neutral complex [Fe(C$_{6}$H$_{6}$NO$_{6}$)(H$_{2}$O)$_{2}$] in water, distorted octahedral, sextet, ligand bound by 1 amine N and 3 carboxyl O; ligand, in any protonation state: nitrilotriacetate; ωB97M-V/SMD//B3LYP-D4 with no outer waters; IAO charge on Fe: 1.89 e; intrinsic atomic orbital charge on the nitrilotriacetate ligand: -2.13 e; average IAO charge per water ligand: 0.12 e; IAO charge on the most positive H: 0.450 e; spin density condensed to the iron atom: 4.29